{"compound": "Tm2O2(CN2)", "space_group": "P-3m1", "method": "HSE06", "ε∞": 3.65, "index of refraction (n)": 1.91, "Δn": 0.293, "below-gap reflectance": 0.098, "electronic polarizability [Å³ per formula unit]": 10.3}
{"compound": "tetragonal LiReO2F4", "space_group": "P-421m, no. 113", "method": "HSE06", "ε∞": 2.54, "index of refraction (n)": 1.59, "Δn": 0.001, "below-gap reflectance": 0.052, "electronic polarizability [Å³ per formula unit]": 7.65}
{"compound": "CuAu-ordered Ga2SbAs", "space_group": "P-4m2, no. 115", "method": "r2SCAN and r2SCAN+rVV10", "ε∞": 14.2, "ε_ion": 1.66, "index of refraction (n)": 3.77, "Δn": 0.024, "below-gap reflectance": 0.338, "electronic polarizability [Å³ per formula unit]": 19.8}
{"compound": "defect chalcopyrite HgAl2Se4", "space_group": "I-4, no. 82", "method": "r2SCAN", "ε∞": 6.36, "ε_ion": 4.60, "index of refraction (n)": 2.52, "Δn": 0.092, "below-gap reflectance": 0.187, "electronic polarizability [Å³ per formula unit]": 28.0}
{"compound": "NZP (NaZr2(PO4)3)", "method": "r2SCAN", "ε∞": 2.84, "ε_ion": 6.43, "index of refraction (n)": 1.68, "Δn": 0.003, "below-gap reflectance": 0.065, "electronic polarizability [Å³ per formula unit]": 23.3}
{"compound": "monoclinic Ag2Cr2SbS6", "space_group": "C2/m, no. 12", "method": "r2SCAN and HSE06", "ε∞": 7.26, "ε_ion": 3.30, "index of refraction (n)": 2.69, "Δn": 0.438, "below-gap reflectance": 0.210, "electronic polarizability [Å³ per formula unit]": 40.3}
{"compound": "hexagonal Sr4OBr6", "space_group": "P63mc, no. 186", "method": "r2SCAN and r2SCAN+rVV10", "ε∞": 3.31, "ε_ion": 4.78, "index of refraction (n)": 1.82, "Δn": 0.008, "below-gap reflectance": 0.085, "electronic polarizability [Å³ per formula unit]": 32.7}
{"compound": "barentsite (Na7Al(CO3)2(HCO3)2F4)", "method": "HSE06", "ε∞": 2.12, "index of refraction (n)": 1.46, "Δn": 0.138, "below-gap reflectance": 0.035, "electronic polarizability [Å³ per formula unit]": 21.0, "measured": "refractive index 1.53 (barentsite, at 589 nm, greatest principal value)"}
{"compound": "La6RhO12", "space_group": "R-3", "method": "r2SCAN and HSE06", "ε∞": 5.35, "ε_ion": 21.3, "index of refraction (n)": 2.31, "Δn": 0.107, "below-gap reflectance": 0.157, "electronic polarizability [Å³ per formula unit]": 42.9}
{"compound": "cubic Li2ZnCl4", "space_group": "Fd-3m, no. 227", "method": "r2SCAN", "ε∞": 2.97, "ε_ion": 5.07, "index of refraction (n)": 1.72, "Δn": 0.000, "below-gap reflectance": 0.071, "electronic polarizability [Å³ per formula unit]": 13.0}
{"compound": "orthorhombic Ca3Te2Se", "space_group": "Immm, no. 71", "method": "r2SCAN and r2SCAN+rVV10", "ε∞": 5.69, "ε_ion": 6.00, "index of refraction (n)": 2.39, "Δn": 0.005, "below-gap reflectance": 0.167, "electronic polarizability [Å³ per formula unit]": 26.1}
{"compound": "monoclinic Ba2NbO(PO4)2F", "space_group": "P21, no. 4", "method": "HSE06", "ε∞": 2.82, "index of refraction (n)": 1.68, "Δn": 0.024, "below-gap reflectance": 0.064, "electronic polarizability [Å³ per formula unit]": 20.8}
{"compound": "tetragonal CsAgF3", "space_group": "I4/mcm, no. 140", "method": "PBEsol+U", "ε∞": 5.17, "ε_ion": 4.76, "index of refraction (n)": 2.27, "Δn": 0.808, "below-gap reflectance": 0.151, "electronic polarizability [Å³ per formula unit]": 12.4}
{"compound": "BeCdSi2P4", "space_group": "I-4", "method": "r2SCAN", "ε∞": 9.38, "ε_ion": 1.81, "index of refraction (n)": 3.06, "Δn": 0.035, "below-gap reflectance": 0.258, "electronic polarizability [Å³ per formula unit]": 26.6}
{"compound": "monoclinic MgMo2O7", "space_group": "P21/c, no. 14", "method": "r2SCAN", "ε∞": 3.01, "ε_ion": 2.85, "index of refraction (n)": 1.74, "Δn": 0.114, "below-gap reflectance": 0.072, "electronic polarizability [Å³ per formula unit]": 15.2}
{"compound": "NaYMgWO6", "space_group": "P21", "method": "r2SCAN", "ε∞": 3.94, "ε_ion": 11.8, "index of refraction (n)": 1.98, "Δn": 0.064, "below-gap reflectance": 0.109, "electronic polarizability [Å³ per formula unit]": 13.5}
{"compound": "monoclinic Li3BO3", "space_group": "P21/c, no. 14", "method": "r2SCAN", "ε∞": 2.54, "ε_ion": 4.11, "index of refraction (n)": 1.59, "Δn": 0.068, "below-gap reflectance": 0.052, "electronic polarizability [Å³ per formula unit]": 4.86}
{"compound": "monoclinic Ba3Ga3N5", "space_group": "C2/c, no. 15", "method": "r2SCAN", "ε∞": 6.04, "ε_ion": 18.0, "index of refraction (n)": 2.46, "Δn": 0.098, "below-gap reflectance": 0.178, "electronic polarizability [Å³ per formula unit]": 28.7}
{"compound": "triclinic Ge3Si13", "space_group": "P1, no. 1", "method": "r2SCAN", "ε∞": 12.2, "ε_ion": 0.01, "index of refraction (n)": 3.49, "Δn": 0.003, "below-gap reflectance": 0.308, "electronic polarizability [Å³ per formula unit]": 62.0}
{"compound": "baddeleyite-type ScOF", "method": "HSE06", "ε∞": 3.26, "index of refraction (n)": 1.81, "Δn": 0.155, "below-gap reflectance": 0.083, "electronic polarizability [Å³ per formula unit]": 3.52}
{"compound": "cubic Na3SbSe4", "method": "HSE06", "ε∞": 5.27, "index of refraction (n)": 2.30, "Δn": 0.000, "below-gap reflectance": 0.155, "electronic polarizability [Å³ per formula unit]": 28.7}
{"compound": "triclinic Gd2W2O9", "space_group": "P-1, no. 2", "method": "r2SCAN and HSE06", "ε∞": 4.32, "ε_ion": 16.9, "index of refraction (n)": 2.08, "Δn": 0.180, "below-gap reflectance": 0.123, "electronic polarizability [Å³ per formula unit]": 20.5}
{"compound": "skutterudite Co2Ge3S3", "method": "r2SCAN", "ε∞": 15.8, "ε_ion": 6.22, "index of refraction (n)": 3.97, "Δn": 0.006, "below-gap reflectance": 0.357, "electronic polarizability [Å³ per formula unit]": 25.4}
{"compound": "SrAg2(CO3)2", "space_group": "P-3", "method": "HSE06", "ε∞": 2.88, "index of refraction (n)": 1.70, "Δn": 0.143, "below-gap reflectance": 0.067, "electronic polarizability [Å³ per formula unit]": 14.0}